Computed values

formula & symmetry & system & method & Bader charge on Sc at the saddle point [e] & magnetic moment of Sc at the transition state [Bohr magnetons] & V$_{rel}$ (saddle point) [Å3] & minimum Sc-Ir distance at the transition state [Å] \\
\hline
IrAl & Pm-3m & Sc migration by the vacancy mechanism, on Al's site, paired with a vacancy of Al & r2SCAN & 1.57 & 0 & 5.7 & 2.43 \\